Computed values

Compound, Functional, ω_log [meV], λ⟨ω²⟩ [meV²]
A15 HgTi3, PBEsol, 20.9, 160